Calculated properties

- a-In-Ga-O (cation ratio In:Ga = 1:5), Ga atom (bonded to 5 O; 3.70 Å from the defect) at an O vacancy holding one H (charge +1; as H on metal; the missing O was bonded to 3 Ga; nearest metals Ga at 1.9 Å, Ga at 2.1 Å, Ga at 2.4 Å, Ga at 3.4 Å and Ga at 3.6 Å): r2SCAN (remark: not checked against measurements; a learned potential made the glass; includes a lasting rearrangement of the glass; without the cell's charged background, about 0.2 eV higher per unit of positive charge; with the core hole its sign may differ) Ga 1s binding energy shift without final-state effects, relative to the Ga average in the defect-free film 0.46 eV, initial-state contribution to the Ga 1s binding energy shift, referenced to the same atom with no defect present 0.04 eV
- surface reaction HCOOH_ads → COOH_ads + H_ads on Ir(211) with 1.8 × 10¹⁴ cm⁻² of preadsorbed CH2CHCH2, supercell area of 1.09 nm²: rev-vdW-DF2 (remark: this method missed its lab check on clean surfaces' barriers; any barrier to entering the layer is left out) saddle-point energy with respect to the gaseous reactant -0.93 eV
- a-In-Zn-O (cation ratio In:Zn = 2:1), O atom (bonded to 4 In; 3.78 Å from the defect) (the lower in shift of 2 such) at interstitial H (charge -1; as a hydroxyl; nearest metals In at 2.4 Å, In at 2.7 Å, In at 2.7 Å, In at 2.8 Å and Zn at 2.8 Å): r2SCAN (remark: not checked against measurements; a learned potential made the glass; the structure isn't a minimum in HSE06; it may ionize in a larger cell; metals trap two of the electrons, and in HSE06 such forms are almost never as stable as charge +1; without the cell's charged background, about 0.2 eV higher per unit of positive charge; with the core hole its sign may differ) O 1s binding energy shift without final-state effects, relative to the O average in the defect-free film -0.07 eV, initial-state contribution to the O 1s binding energy shift, referenced to the same atom with no defect present 0.20 eV
- O-site vacancy in amorphous quaternary In–Ga–Zn–O, In:Ga:Zn = 3:1:1, 168-atom cell, configuration 7: HSE06 (relaxed in HSE06) (remark: a learned potential made the glass; not checked against measurements; the highest saddle's energy is only estimated; corrected for the glass's own relaxation) activation energy for long-range migration out of the deepest trap site, charge +2 1.13 eV